Simulation summary

When BiRh$_{3}$S$_{6}$ (space group C2/m) is calculated with r²SCAN+rVV10, the theoretical band-gap energy is 0.28 eV. When Pd2Ir2S5 (space group P1) is calculated with r²SCAN+rVV10, the V/N is 17.1 Å^3/atom. We ran a fit to the RPA's screening (on r²SCAN's bands) on NaSbO$_{3}$ (sodium antimonate) (space group C2/c) and found that its screening parameter μ is 1.34 Å⁻¹. We ran r2SCAN on CsLiMgH4 (space group R3m) and found that its V/N is 14.8 Å^3/atom. We ran the learned potential PET-MAD, at its own relaxed structure and not DFT's on LaO$_{2}$ (space group C2/m) and found that its V$_{0}$ (MLIP-relaxed structure) is 16.89 Å^3/atom, its formation energy from a machine learning potential at its own optimized geometries is -2.697 eV/atom and its machine-learned force field energy above the hull of competing phases at MLFF-optimised geometries is 467 meV per atom. We ran r2SCAN on Pt$_{3}$Si (space group Pnma) and found that its compression modulus is 221 GPa. When GaAsSe (space group Pnma) is calculated with r2SCAN, the density is 4.77 g/cm3, the formation energy ΔE$_{cp}$ relative to the most competing phases is 17 meV per atom and the energy of cohesion is 3.23 eV/atom. When ScW (space group P4/nmm) is calculated with r2SCAN, the heat of formation is 0.06 eV/atom. We ran r2SCAN on Y$_{3}$Fe$_{2}$Si$_{3}$ (space group Cmcm) and found that its maximum magnetic moment on an individual atom is 2.36 μ_B, its magnetization is 0.00 T, its magnitude of the spin polarisation of the Fermi-level density of states is 0.00 % and its lowest energy among non-FM spin configurations, referenced to FM is -53 meV per magnetic atom. When NiSb$_{2}$O$_{6}$ (nickel antimonate) (space group P4$_{2}$/mnm) is calculated with r²SCAN+U, the magnetic moment per atom is 0.00 μB per atom. We ran r2SCAN on Mn$_{6}$CoGe (space group Amm2) and found that its maximum magnetic moment on an individual atom is 3.70 μ_B, its magnetization is 0.90 T, its magnitude of the spin polarisation of the Fermi-level density of states is 3 % and its lowest energy among non-FM spin configurations, referenced to FM is -104 meV per magnetic atom. When Re$_{2}$RuZn$_{2}$P$_{3}$ (space group P2/m) is calculated with r²SCAN+rVV10, the V/N is 14.0 Å^3/atom.